First-principles data

InGaS2 in Pmn21, (100) surface, 5.7 Å film | WC (remark: doubtful: it includes the strain energy of another functional's geometry) | E_surf: 0.77 J/m^2
CdZnSb4 in F222, (110) surface, 4.6 Å film | PET-OMat-S (machine-learned potential) | E_surf: 0.28 J/m^2
PdCo3Ge4 in #12, (100) facet, 17.3 Å thick film | DFT-PBE | E_surf: 1.73 J/m^2
GaInNSb in #156, (11-20) facet, 5.8 Å thick film | DFT-r2SCAN (remark: doubtful: it includes the strain energy of another functional's geometry) | E_surf: 0.38 J/m^2
FePdNi in Imm2, (010) surface, 8.8 Å film | MACE-MPA-0 (machine-learned potential) | E_surf: 2.01 J/m^2
B2 IrAl in Pm-3m, (110) surface, 6.3 Å film | DFT-PBE (remark: doubtful: it includes the strain energy of another functional's geometry) | E_surf: 2.12 J/m^2
Zn3Hg2MgO6 in #5, (100) facet, 10.1 Å thick film | DFT-PBE (remark: doubtful: it includes the strain energy of another functional's geometry) | E_surf: 0.58 J/m^2
Hg2MgS2Se in #156, (11-20) facet, 4.2 Å thick film | DFT-PBEsol | E_surf: 0.22 J/m^2
NiAs-type chromium monotelluride in #194, (11-20) facet, 8.1 Å thick film | DFT-r2SCAN (remark: doubtful: it includes the strain energy of another functional's geometry) | E_surf: 0.44 J/m^2
wurtzite boron nitride, (10-10) facet, 4.4 Å thick film | revTPSS (remark: doubtful: it includes the strain energy of another functional's geometry) | E_surf: -0.07 J/m^2
ordered PbS0.5Te0.5 in #156, (11-20) facet, 6.5 Å thick film | MACE-MPA-0 (machine-learned potential) | E_surf: 0.32 J/m^2
In3P2As in #156, (11-20) facet, 8.4 Å thick film | DFT (LDA) (remark: doubtful: it includes the strain energy of another functional's geometry) | E_surf: 0.70 J/m^2
beta-gallium nitride, (110) facet, 4.8 Å thick film | DFT-r2SCAN (remark: doubtful: it includes the strain energy of another functional's geometry) | E_surf: 2.06 J/m^2
ordered Hf0.5Zr0.5C in #187, (11-20) facet, 5.0 Å thick film | PW91 (remark: doubtful: it includes the strain energy of another functional's geometry) | E_surf: 3.47 J/m^2
hcp silver, (10-10) facet, 14.9 Å thick film | DFT (LDA) (remark: doubtful: it includes the strain energy of another functional's geometry) | E_surf: 1.16 J/m^2; vs experiment: Ag (Fm-3m): mean surface energy 1.13 J/m² (solid-vapor interface)
CoWSi in #62, (100) facet, 6.0 Å thick film | PET-OMat-S (machine-learned potential) | E_surf: 3.13 J/m^2
α-cristobalite SiO2 in P41212, (001) surface, 5.3 Å film | MACE-MPA-0 (machine-learned potential) | E_surf: 1.90 J/m^2; vs experiment: SiO2 (amorphous, fused silica): mean surface energy 0.3 J/m² (approximate, solid-vapour)
PdIrGe in #129, (100) facet, 5.7 Å thick film | DFT-PBEsol | E_surf: 1.67 J/m^2
D022 titanium trialuminide, (100) facet, 9.5 Å thick film | DFT-r2SCAN (remark: doubtful: it includes the strain energy of another functional's geometry) | E_surf: 1.97 J/m^2
ordered NbAs0.5P0.5 in #44, (010) facet, 5.1 Å thick film | DFT-PBE | E_surf: 2.47 J/m^2
Ga3P2As in #119, (100) facet, 7.7 Å thick film | PET-MAD-S 1.6 (machine-learned potential) | E_surf: 0.79 J/m^2
Mg2SO in #123, (110) facet, 4.9 Å thick film | DFT-PBE | E_surf: 0.09 J/m^2
indium nitride (InN), (11-20) facet, 9.0 Å thick film | DFT-PBE | E_surf: 1.26 J/m^2
AlCoAg in #107, (110) facet, 8.2 Å thick film | DFT-PBE (remark: doubtful: it includes the strain energy of another functional's geometry) | E_surf: 1.58 J/m^2